Relaxed structures from a DFT study of a C vacancy near the interface of nitrided SiO2 on the polar faces of 4H-SiC

They can include metastable forms and reference structures, such as a clean host or a free molecule. Learned potentials proposed many of the starting structures, and made any amorphous part.

A periodic cell (C82H3N13O62Si122), relaxed in r2SCAN:
282
Lattice="11.0972 0 0 -0.4268 11.089 0 -0.4669 -0.38 26.8402" pbc="T T T"
C 8.001 0.756 0.528
C 2.001 2.052 0.699
C 10.128 3.007 0.747
C 3.37 7.285 0.738
C 0.26 7.995 0.691
C 1.188 5.105 0.848
N 4.997 1.419 0.907
N 7.116 3.585 0.867
N 4.065 4.239 0.906
O 6.5 7.196 0.927
N 8.451 8.918 0.878
N 5.419 9.675 0.868
N 2.467 10.277 0.949
N 10.567 11.034 0.892
Si 5.766 4.74 0.989
N 9.173 5.923 0.962
Si 7.135 10.099 1.244
Si 9.74 1.198 1.286
Si 6.686 1.925 1.322
Si 3.708 2.583 1.347
Si 5.085 8.002 1.323
Si 10.105 9.368 1.294
Si 1.585 0.352 1.375
Si 0.756 3.368 1.397
Si 8.756 4.19 1.376
Si 2.925 5.525 1.427
Si -0.183 6.306 1.444
Si 8.083 7.27 1.414
Si 2.043 8.579 1.361
Si 4.142 10.822 1.366
C 5.854 4.931 3.07
C 9.69 1.191 3.191
C 6.709 1.913 3.207
C 3.701 2.632 3.237
C 8.822 4.144 3.243
C 4.988 7.863 3.203
C 2 8.544 3.245
C 10.146 9.297 3.209
C 7.138 10.094 3.173
C 1.586 0.42 3.257
C 0.741 3.378 3.268
C 2.876 5.6 3.281
C -0.127 6.336 3.295
C 7.998 7.143 3.263
C 4.142 10.79 3.251
Si 5.428 3.181 3.795
Si 7.535 5.395 3.824
Si 4.596 6.118 3.826
Si 8.848 10.543 3.833
Si 6.276 0.202 3.865
Si 3.292 0.92 3.893
Si 0.303 1.653 3.872
Si 8.405 2.41 3.854
Si 2.449 3.87 3.896
Si 10.538 4.608 3.891
Si 1.591 6.828 3.895
Si 9.702 7.597 3.901
Si 6.703 8.367 3.858
Si 3.709 9.068 3.877
Si 0.732 9.786 3.883
C 5.433 3.162 5.718
C 7.545 5.374 5.735
C 4.586 6.107 5.739
C 8.839 10.528 5.74
C 6.276 0.19 5.766
C 3.292 0.92 5.782
C 0.3 1.652 5.764
C 8.412 2.4 5.75
C 2.442 3.877 5.777
C 10.543 4.614 5.774
C 1.586 6.833 5.784
C 9.691 7.584 5.783
C 6.697 8.336 5.759
C 3.71 9.053 5.776
C 0.73 9.781 5.775
Si 1.582 0.417 6.391
Si 9.688 1.159 6.375
Si 6.702 1.919 6.376
Si 3.733 2.653 6.38
Si 0.731 3.381 6.39
Si 8.823 4.135 6.368
Si 5.851 4.876 6.379
Si 2.881 5.606 6.386
Si -0.129 6.345 6.396
Si 7.975 7.092 6.388
Si 4.995 7.824 6.394
Si 2.008 8.555 6.416
Si 10.118 9.304 6.403
Si 7.129 10.05 6.393
Si 4.142 10.777 6.406
C 8.821 4.132 8.25
C 1.582 0.405 8.271
C 9.686 1.147 8.256
C 6.7 1.908 8.276
C 3.736 2.646 8.266
C 0.734 3.379 8.273
C 5.847 4.863 8.28
C 2.88 5.603 8.273
C -0.135 6.346 8.274
C 7.978 7.081 8.288
C 4.991 7.813 8.292
C 2.004 8.548 8.314
C 10.116 9.3 8.296
C 7.125 10.035 8.287
C 4.138 10.767 8.302
Si 10.088 2.881 8.848
Si -0.121 -0.066 8.924
Si 7.981 0.672 8.913
Si 4.996 1.407 8.923
Si 2.035 2.12 8.872
Si 7.127 3.634 8.913
Si 4.145 4.367 8.928
Si 1.165 5.134 8.877
Si 9.264 5.842 8.916
Si 6.27 6.583 8.927
Si 3.287 7.315 8.946
Si 0.289 8.059 8.943
Si 8.409 8.808 8.925
Si 5.418 9.53 8.932
Si 2.427 10.273 8.946
C 2.042 2.101 10.737
C 10.081 2.871 10.702
C 1.163 5.14 10.745
C -0.115 -0.066 10.832
C 7.982 0.667 10.814
C 4.989 1.397 10.822
C 7.133 3.63 10.815
C 4.144 4.36 10.844
C 9.267 5.832 10.824
C 6.271 6.575 10.83
C 8.411 8.808 10.822
C 5.41 9.512 10.836
C 3.276 7.301 10.858
C 0.276 8.048 10.854
C 2.419 10.258 10.861
Si 0.728 3.367 11.145
Si 9.703 1.177 11.425
Si 6.696 1.904 11.431
Si 8.859 4.096 11.432
Si 7.986 7.078 11.433
Si 7.116 10.03 11.441
Si 1.584 0.424 11.495
Si 3.701 2.631 11.453
Si 5.86 4.852 11.472
Si 2.843 5.571 11.489
Si -0.127 6.307 11.486
Si 4.982 7.779 11.492
Si 1.98 8.523 11.489
Si 10.115 9.308 11.472
Si 4.136 10.753 11.456
C 0.728 3.354 12.871
C 9.72 1.196 13.325
C 6.679 1.906 13.303
C 7.991 7.083 13.302
C 7.109 10.033 13.329
C 3.683 2.632 13.366
C 8.892 4.074 13.36
C 5.897 4.852 13.392
C 2.822 5.525 13.438
C -0.14 6.276 13.448
C 4.963 7.744 13.422
C 1.96 8.504 13.381
C 10.109 9.33 13.387
C 4.132 10.73 13.35
C 1.585 0.437 13.493
Si 6.254 0.179 13.937
Si 0.352 1.862 13.894
Si 8.4 2.378 13.926
Si 2.207 3.756 13.889
Si -0.382 4.405 13.902
Si 7.652 5.356 13.929
Si 3.675 9.001 13.941
Si 8.805 10.574 13.932
Si 3.329 0.907 14
Si 5.418 3.145 13.988
Si 9.664 7.607 13.977
Si 6.693 8.291 13.97
Si 4.551 5.979 14.074
Si 1.554 6.745 14.096
Si 0.711 9.761 14.083
C 0.728 3.32 15.193
O 7.922 5.487 15.548
H 6.708 8.296 15.451
O 3.637 0.976 15.625
O 8.388 2.195 15.568
O 3.471 8.947 15.568
O 8.571 10.742 15.571
N 6.309 0.413 15.685
O 4.572 5.68 15.721
N 9.476 7.804 15.698
N 5.376 3.103 15.751
N 0.724 9.434 15.837
N 1.604 6.792 15.882
Si 7.934 0.749 16.186
Si 5.059 1.462 16.286
H 0.712 3.292 16.282
Si 2.118 8.43 16.306
Si 8.961 6.338 16.455
O 10.333 5.454 16.698
Si -0.638 8.801 16.733
Si 5.018 4.479 16.753
Si 0.575 6.261 17.211
O -0.007 7.689 17.75
O 7.967 0.808 17.769
O 3.904 3.902 17.837
O 6.147 5.094 17.761
O 8.224 6.73 17.814
O 2.572 8.356 17.835
O 4.902 1.493 17.901
O 9.789 9.728 17.884
Si 6.894 6.262 18.6
O 1.061 5.636 18.659
O 5.923 7.555 18.748
Si 3.985 2.552 18.752
O 0.21 0.684 18.997
O 2.509 1.936 18.991
Si 7.58 0.289 19.238
O 5.979 10.255 19.206
O 1.996 10.364 19.326
Si 9.975 10.455 19.32
Si 2.417 8.803 19.365
Si 1.71 0.702 19.626
Si 5.492 8.78 19.722
O 8.494 10.738 19.858
O 7.473 5.719 20.012
O 3.901 8.738 19.999
O 7.314 1.627 20.1
Si 0.662 6.317 20.121
O 1.364 7.809 20.115
O 4.635 2.757 20.208
O 10.136 6.074 20.399
O -0.4 9.791 20.654
O 8.91 3.679 20.902
Si 8.762 5.317 20.919
O 6.212 8.475 21.113
O 1.531 0.764 21.251
Si 7.875 2.503 21.352
O 1.357 5.641 21.429
Si 5.109 2.494 21.727
Si 0.281 10.6 21.916
O 6.542 3.231 21.954
O 5.412 0.936 22.107
O 8.524 1.474 22.427
O 7.95 9.856 22.418
O 8.363 5.676 22.45
Si 6.632 8.941 22.577
O 3.946 2.984 22.713
O 10.638 0.034 22.889
O 1.322 9.774 22.859
Si 1.479 5.739 23.036
Si 9.047 0.077 23.076
O 5.468 9.767 23.329
O 6.825 7.606 23.415
Si 5.337 0.17 23.536
O 2.679 6.728 23.517
O 1.844 4.271 23.58
O 0.108 6.212 23.751
Si 7.647 6.287 23.766
O 3.784 0.109 23.904
Si 3.178 3.492 24.028
Si 2.133 10.206 24.213
O 6.691 5.287 24.625
O 8.655 -0.054 24.655
O 6.183 0.897 24.734
O 8.825 6.773 24.746
O 4.213 4.414 24.825
Si 3.217 7.348 24.91
O 2.818 8.913 24.905
O 2.638 2.337 25.006
Si 10.252 6.132 25.06
O 1.558 -0.03 25.174
O -0.04 2.113 25.187
O 4.761 6.934 25.233
O 8.325 2.378 25.262
O 10.005 4.523 25.368
Si 7.633 0.894 25.491
Si 5.315 5.379 25.512
Si 1.41 1.524 25.666
Si 9.772 2.948 25.757
O -0.201 7.202 26.129
O 2.473 6.683 26.201
H 0.791 4.725 26.6

A periodic cell (C82H3N13O62Si122, charge -4), relaxed in r2SCAN:
282
Lattice="11.0972 0 0 -0.4268 11.089 0 -0.4669 -0.38 26.8402" pbc="T T T"
C 8.023 0.701 0.559
C 2.06 2.067 0.715
C 0.262 7.964 0.701
C 10.175 2.95 0.806
C 3.4 7.308 0.759
N 5.027 1.434 0.932
N 7.201 3.533 0.93
C 1.274 5.084 0.879
N 8.365 8.776 0.866
N 5.405 9.717 0.871
N 10.566 10.977 0.905
N 4.245 4.325 0.962
N 9.305 5.832 0.98
N 2.474 10.276 0.951
Si 6.126 4.935 1.159
Si 9.76 1.147 1.316
Si 5.213 7.973 1.333
Si 2.06 8.563 1.349
Si 10.024 9.266 1.282
Si 7.13 9.992 1.256
Si 1.592 0.333 1.38
Si 6.718 1.911 1.359
Si 3.809 2.668 1.36
Si 0.805 3.358 1.424
Si 8.803 4.176 1.428
Si 3.03 5.524 1.438
Si 7.775 6.908 1.427
Si 4.154 10.83 1.385
Si -0.139 6.265 1.465
C 9.698 1.153 3.219
C 6.725 1.88 3.249
C 5.87 4.872 3.236
C 2.006 8.524 3.243
C 10.13 9.253 3.207
C 7.14 10.05 3.198
C 1.59 0.4 3.263
C 3.722 2.622 3.26
C 0.764 3.357 3.294
C 8.847 4.11 3.301
C 2.901 5.59 3.307
C -0.105 6.312 3.32
C 7.974 7.075 3.309
C 4.987 7.835 3.264
C 4.146 10.772 3.272
Si 8.845 10.501 3.845
Si 6.289 0.166 3.882
Si 3.3 0.906 3.9
Si 0.312 1.628 3.886
Si 8.42 2.38 3.885
Si 5.441 3.152 3.856
Si 2.474 3.861 3.913
Si 10.556 4.586 3.917
Si 7.546 5.349 3.902
Si 4.616 6.091 3.884
Si 1.607 6.807 3.905
Si 9.679 7.552 3.888
Si 6.705 8.316 3.873
Si 3.717 9.038 3.888
Si 0.724 9.755 3.872
C 6.284 0.157 5.789
C 3.295 0.899 5.797
C 0.309 1.628 5.779
C 8.424 2.368 5.785
C 5.442 3.117 5.774
C 2.457 3.855 5.8
C 10.559 4.588 5.802
C 7.565 5.336 5.805
C 4.593 6.083 5.793
C 1.598 6.81 5.802
C 9.696 7.553 5.792
C 6.705 8.304 5.788
C 3.711 9.034 5.798
C 0.731 9.756 5.775
C 8.846 10.499 5.757
Si 1.587 0.39 6.402
Si 9.7 1.128 6.396
Si 6.712 1.884 6.408
Si 3.741 2.626 6.41
Si 0.745 3.357 6.404
Si 8.841 4.104 6.406
Si 5.86 4.844 6.415
Si 2.891 5.584 6.414
Si -0.119 6.323 6.411
Si 7.985 7.064 6.416
Si 5.003 7.804 6.417
Si 2.012 8.533 6.423
Si 10.122 9.274 6.41
Si 7.138 10.015 6.406
Si 4.147 10.754 6.422
C 1.589 0.387 8.287
C 9.698 1.125 8.281
C 6.713 1.886 8.305
C 3.74 2.626 8.295
C 0.742 3.357 8.286
C 8.838 4.107 8.285
C 5.855 4.841 8.314
C 2.884 5.583 8.302
C -0.124 6.325 8.295
C 7.989 7.062 8.319
C 5 7.797 8.315
C 2.008 8.531 8.32
C 10.125 9.279 8.31
C 7.136 10.014 8.302
C 4.147 10.75 8.319
Si -0.11 -0.085 8.947
Si 7.99 0.647 8.937
Si 5.006 1.389 8.944
Si 2.037 2.107 8.898
Si 10.107 2.86 8.88
Si 7.139 3.615 8.939
Si 1.171 5.109 8.907
Si 9.275 5.824 8.942
Si 6.279 6.566 8.947
Si 8.418 8.791 8.943
Si 4.152 4.349 8.956
Si 3.294 7.304 8.963
Si 0.299 8.043 8.957
Si 5.428 9.517 8.952
Si 2.435 10.251 8.959
C 10.102 2.863 10.733
C 7.992 0.649 10.829
C 5.004 1.39 10.835
C 2.044 2.101 10.759
C 7.144 3.622 10.835
C 1.17 5.122 10.777
C 9.28 5.821 10.846
C 6.281 6.57 10.85
C 8.421 8.801 10.841
C -0.101 -0.07 10.856
C 4.153 4.35 10.868
C 3.288 7.293 10.864
C 0.288 8.045 10.862
C 5.421 9.509 10.854
C 2.428 10.241 10.861
Si 0.739 3.354 11.204
Si 6.713 1.892 11.445
Si 8.001 7.067 11.446
Si 1.618 0.424 11.521
Si 9.704 1.177 11.452
Si 3.7 2.609 11.478
Si 8.874 4.074 11.461
Si 5.87 4.841 11.481
Si 2.845 5.565 11.508
Si -0.108 6.298 11.505
Si 4.985 7.776 11.498
Si 1.993 8.513 11.496
Si 10.129 9.3 11.485
Si 7.125 10.022 11.455
Si 4.135 10.748 11.469
C 0.735 3.319 12.937
C 9.716 1.186 13.344
C 6.678 1.891 13.318
C 7.999 7.071 13.319
C 7.122 10.02 13.349
C 3.687 2.623 13.382
C 8.902 4.063 13.387
C 5.905 4.837 13.406
C 2.829 5.516 13.44
C 4.974 7.727 13.427
C 1.965 8.499 13.396
C 10.118 9.322 13.405
C 4.145 10.711 13.362
C 1.601 0.427 13.492
C -0.127 6.261 13.456
Si 6.253 0.162 13.937
Si 8.404 2.365 13.912
Si 2.226 3.747 13.946
Si -0.374 4.391 13.938
Si 7.66 5.34 13.933
Si 3.689 8.99 13.928
Si 3.335 0.895 13.967
Si 0.349 1.806 13.99
Si 5.412 3.129 13.985
Si 9.684 7.592 13.955
Si 6.7 8.277 13.975
Si 8.821 10.571 13.959
Si 4.553 5.971 14.059
Si 1.565 6.737 14.072
Si 0.717 9.775 14.085
C 0.74 3.302 15.256
H 6.711 8.271 15.459
O 3.618 0.959 15.62
O 8.369 2.192 15.572
O 7.916 5.473 15.567
O 3.5 8.921 15.568
O 8.537 10.729 15.605
N 6.293 0.397 15.695
O 4.571 5.696 15.723
N 9.511 7.783 15.691
N 5.376 3.096 15.762
N 1.615 6.786 15.884
N 0.752 9.432 15.85
Si 7.91 0.755 16.184
Si 5.039 1.449 16.259
H 0.725 3.287 16.349
Si 2.139 8.423 16.289
Si 8.964 6.338 16.442
Si 5.005 4.484 16.726
Si -0.611 8.785 16.709
O 10.316 5.455 16.775
Si 0.59 6.262 17.189
O 7.907 0.854 17.777
O 3.905 3.914 17.834
O 6.107 5.14 17.753
O 8.188 6.79 17.771
O 0.021 7.693 17.757
O 2.602 8.396 17.83
O 4.871 1.472 17.884
O 9.777 9.7 17.856
Si 6.854 6.331 18.539
O 1.128 5.659 18.633
Si 3.982 2.553 18.718
O 5.906 7.639 18.726
O 0.231 0.683 18.899
O 2.489 1.984 18.976
Si 7.594 0.356 19.264
Si 2.437 8.849 19.349
O 6 10.31 19.32
O 2.028 10.415 19.341
Si 9.987 10.469 19.251
Si 1.699 0.738 19.586
O 8.962 -0.28 19.808
Si 5.498 8.818 19.761
O 7.417 5.804 19.96
Si 0.647 6.383 20.039
O 3.906 8.788 20.02
O 7.367 1.694 20.137
O 1.389 7.853 20.097
O 4.654 2.719 20.168
O 10.104 6.186 20.175
O -0.398 9.815 20.596
Si 8.765 5.474 20.797
O 8.864 3.838 20.876
O 1.447 0.836 21.199
O 6.188 8.429 21.16
Si 7.858 2.65 21.359
O 1.19 5.689 21.396
Si 5.076 2.505 21.707
O 6.475 3.313 21.921
Si 0.22 10.659 21.867
O 5.448 0.98 22.146
O 7.673 10.276 22.212
O 8.515 6.017 22.286
O 8.591 1.746 22.485
Si 6.608 9.116 22.548
O 3.814 2.923 22.601
O 10.54 0.056 22.802
O 1.269 9.868 22.816
Si 8.969 0.265 23.04
Si 1.277 5.743 23.011
O 5.345 9.764 23.305
O 1.678 4.241 23.429
O 2.411 6.784 23.498
O 7.242 7.999 23.47
Si 5.305 0.194 23.566
Si 7.705 6.473 23.6
O -0.096 6.154 23.742
O 3.739 0.172 23.875
Si 3.042 3.521 23.889
O 6.466 5.488 23.884
Si 2.074 10.282 24.185
O 4.055 4.59 24.478
O 8.613 -0.034 24.595
O 6.169 0.865 24.769
O 4.685 7.12 24.759
Si 3.095 7.413 24.828
Si 5.233 5.579 24.937
O 8.669 6.515 24.868
O 2.688 8.968 24.863
O 2.586 2.425 24.967
Si 10.166 6.031 25.145
O 1.531 0.033 25.155
O -0.065 2.058 25.204
O 8.315 2.34 25.321
O 10.054 4.422 25.402
Si 7.622 0.857 25.56
Si 1.411 1.571 25.704
Si 9.768 2.881 25.841
O -0.225 7.146 26.117
O 2.599 6.68 26.177
O 5.645 5.181 26.399
H 0.856 4.703 26.629

A periodic cell (C82H3N13O62Si122, charge -4), relaxed in r2SCAN:
282
Lattice="11.0972 0 0 -0.4268 11.089 0 -0.4669 -0.38 26.8402" pbc="T T T"
C 8.025 0.766 0.562
C 3.44 7.231 0.634
C 2.02 2.053 0.727
C 0.282 7.951 0.676
C 10.121 2.97 0.828
N 5.495 9.747 0.75
N 5.016 1.424 0.928
C 1.195 5.067 0.864
N 8.451 8.893 0.885
N 2.501 10.251 0.921
N 10.585 10.998 0.902
N 7.065 3.681 0.976
N 4.113 4.213 0.987
N 9.187 5.893 1.014
Si 5.494 7.197 1.038
Si 7.091 10.048 1.231
Si 9.748 1.159 1.323
Si 2.138 8.526 1.293
Si 10.101 9.314 1.292
Si 4.243 10.742 1.318
Si 1.621 0.308 1.363
Si 6.681 1.956 1.352
Si 3.749 2.56 1.393
Si 0.763 3.346 1.436
Si 8.736 4.202 1.443
Si 2.951 5.51 1.399
Si 7.946 7.237 1.433
Si 5.722 4.828 1.471
Si -0.184 6.274 1.464
C 9.711 1.131 3.222
C 6.735 1.854 3.247
C 5.07 7.705 3.194
C 2.049 8.478 3.202
C 10.173 9.233 3.213
C 7.162 10.02 3.192
C 4.183 10.714 3.236
C 1.615 0.366 3.253
C 3.728 2.564 3.288
C 0.765 3.329 3.3
C 8.844 4.095 3.309
C 2.907 5.553 3.284
C -0.096 6.288 3.316
C 8.024 7.067 3.324
C 5.865 4.782 3.355
Si 3.797 8.953 3.797
Si 8.864 10.472 3.841
Si 6.309 0.122 3.865
Si 3.328 0.836 3.893
Si 0.33 1.591 3.886
Si 8.428 2.353 3.887
Si 5.447 3.067 3.921
Si 2.481 3.821 3.913
Si 10.562 4.563 3.92
Si 7.565 5.333 3.926
Si 4.617 6.056 3.913
Si 1.628 6.776 3.889
Si 9.718 7.535 3.914
Si 6.713 8.28 3.857
Si 0.773 9.718 3.859
C 6.305 0.125 5.782
C 3.316 0.852 5.795
C 0.327 1.593 5.78
C 8.436 2.34 5.789
C 5.452 3.067 5.812
C 2.469 3.819 5.803
C 10.57 4.56 5.804
C 7.576 5.314 5.817
C 4.596 6.039 5.815
C 1.613 6.774 5.792
C 9.722 7.528 5.809
C 6.724 8.272 5.785
C 3.747 8.983 5.752
C 0.761 9.72 5.768
C 8.867 10.468 5.757
Si 1.608 0.353 6.4
Si 9.716 1.097 6.396
Si 6.73 1.841 6.421
Si 3.748 2.581 6.419
Si 0.757 3.324 6.404
Si 8.854 4.076 6.411
Si 5.868 4.807 6.428
Si 2.899 5.548 6.422
Si -0.099 6.294 6.415
Si 8.003 7.043 6.422
Si 5.023 7.767 6.41
Si 2.046 8.498 6.403
Si 10.149 9.249 6.411
Si 7.156 9.982 6.401
Si 4.17 10.704 6.403
C 1.606 0.357 8.288
C 9.713 1.097 8.283
C 6.73 1.853 8.314
C 3.749 2.592 8.303
C 0.755 3.328 8.29
C 8.851 4.08 8.29
C 5.869 4.81 8.323
C 2.895 5.552 8.309
C -0.107 6.297 8.299
C 8.005 7.037 8.324
C 5.016 7.768 8.315
C 2.03 8.501 8.311
C 10.145 9.254 8.312
C 7.152 9.986 8.303
C 4.164 10.713 8.311
Si -0.093 -0.112 8.949
Si 8.006 0.617 8.942
Si 5.02 1.354 8.944
Si 2.049 2.075 8.903
Si 10.12 2.832 8.882
Si 7.153 3.584 8.945
Si 1.184 5.08 8.912
Si 9.291 5.798 8.944
Si 6.293 6.539 8.95
Si 8.435 8.766 8.945
Si 4.163 4.318 8.961
Si 3.31 7.275 8.962
Si 0.319 8.016 8.955
Si 5.444 9.487 8.952
Si 2.453 10.221 8.956
C 10.113 2.837 10.736
C 8.005 0.623 10.836
C 5.015 1.362 10.839
C 2.055 2.074 10.765
C 7.157 3.596 10.841
C 1.18 5.096 10.78
C 9.293 5.796 10.849
C 8.433 8.778 10.844
C -0.087 -0.094 10.859
C 4.164 4.322 10.873
C 6.293 6.545 10.852
C 3.3 7.267 10.867
C 0.302 8.02 10.864
C 5.433 9.484 10.858
C 2.441 10.215 10.863
Si 0.75 3.329 11.205
Si 8.013 7.045 11.448
Si 1.631 0.399 11.525
Si 9.718 1.151 11.456
Si 6.724 1.867 11.45
Si 3.712 2.583 11.483
Si 8.886 4.052 11.461
Si 5.882 4.817 11.483
Si 2.856 5.541 11.51
Si -0.096 6.276 11.507
Si 4.997 7.753 11.499
Si 2.005 8.489 11.499
Si 10.141 9.276 11.486
Si 7.136 9.998 11.462
Si 4.146 10.724 11.477
C 0.747 3.303 12.937
C 9.727 1.169 13.348
C 6.688 1.875 13.326
C 8.009 7.055 13.32
C 3.699 2.606 13.39
C 8.913 4.048 13.387
C 5.915 4.823 13.407
C 2.837 5.5 13.444
C 4.982 7.714 13.428
C 1.974 8.483 13.4
C 10.127 9.308 13.407
C 7.13 10.005 13.359
C 4.154 10.697 13.374
C 1.614 0.412 13.501
C -0.115 6.244 13.461
Si 8.415 2.352 13.913
Si 2.237 3.731 13.947
Si -0.363 4.375 13.94
Si 7.67 5.325 13.933
Si 3.698 8.974 13.938
Si 6.261 0.149 13.954
Si 3.348 0.881 13.987
Si 0.361 1.794 13.986
Si 5.423 3.119 13.993
Si 9.694 7.577 13.953
Si 6.709 8.26 13.979
Si 8.829 10.557 13.966
Si 4.562 5.96 14.055
Si 1.576 6.723 14.081
Si 0.724 9.76 14.088
C 0.746 3.287 15.257
H 6.719 8.249 15.463
O 3.636 0.96 15.642
O 8.384 2.191 15.571
O 7.926 5.457 15.568
O 3.502 8.909 15.576
O 8.542 10.727 15.612
N 6.301 0.402 15.713
O 4.575 5.702 15.717
N 9.52 7.771 15.685
N 5.385 3.104 15.771
N 1.621 6.78 15.896
N 0.751 9.426 15.854
Si 7.92 0.759 16.194
Si 5.053 1.462 16.287
H 0.731 3.272 16.349
Si 2.138 8.421 16.301
Si 8.97 6.33 16.439
Si 5.011 4.5 16.727
Si -0.615 8.777 16.709
O 10.323 5.448 16.776
Si 0.59 6.26 17.199
O 6.103 5.178 17.748
O 7.916 0.886 17.784
O 3.909 3.943 17.837
O 8.197 6.801 17.76
O 0.023 7.693 17.761
O 2.59 8.419 17.844
O 4.899 1.52 17.919
O 9.749 9.682 17.852
Si 6.854 6.369 18.528
O 1.115 5.66 18.648
Si 3.986 2.596 18.742
O 5.933 7.699 18.707
O 0.256 0.664 18.816
O 2.498 1.997 18.944
Si 9.991 10.483 19.224
Si 7.61 0.414 19.281
O 6.014 10.368 19.346
Si 2.447 8.862 19.37
O 2.046 10.432 19.385
Si 1.698 0.758 19.553
O 8.986 -0.222 19.806
Si 5.518 8.862 19.758
O 7.406 5.84 19.948
Si 0.637 6.396 20.049
O 3.927 8.808 20.014
O 7.404 1.772 20.137
O 1.414 7.848 20.12
O 4.587 2.814 20.222
O 10.089 6.277 20.182
O -0.39 9.845 20.574
Si 8.749 5.572 20.812
O 8.897 3.94 20.916
O 1.383 0.919 21.148
O 6.209 8.469 21.157
Si 7.882 2.743 21.358
O 1.135 5.642 21.399
Si 5.088 2.664 21.752
Si 0.193 10.73 21.835
O 6.509 3.444 21.883
O 5.443 1.135 22.169
O 7.588 10.41 22.184
O 8.446 6.189 22.262
O 8.592 1.845 22.503
Si 6.553 9.222 22.532
O 3.942 3.179 22.746
O 10.496 0.098 22.762
O 1.269 9.995 22.788
Si 8.935 0.344 23.026
Si 1.152 5.835 23.009
O 5.254 9.867 23.225
O 1.833 7.211 23.462
O 7.213 8.171 23.515
Si 5.27 0.3 23.554
O 1.943 4.58 23.606
Si 7.666 6.634 23.597
O -0.303 5.921 23.678
O 3.702 0.338 23.849
O 6.412 5.671 23.873
O 4.278 7.125 23.989
Si 3.205 3.716 24.088
Si 2.051 10.432 24.157
O 8.604 0.016 24.582
Si 2.867 7.575 24.651
O 6.15 0.892 24.782
Si 5.118 5.987 24.799
O 4.29 4.588 24.885
O 8.619 6.634 24.874
O 2.672 9.149 24.882
O 2.577 2.57 25.028
O 1.486 0.167 25.112
Si 10.074 6.035 25.134
O -0.076 2.19 25.219
O 8.267 2.369 25.338
O 9.878 4.473 25.513
Si 7.601 0.875 25.565
Si 1.397 1.678 25.712
Si 9.707 2.912 25.871
O 2.651 6.733 26.018
O -0.232 7.114 26.081
O 5.473 6.612 26.207
H 0.775 4.689 26.614
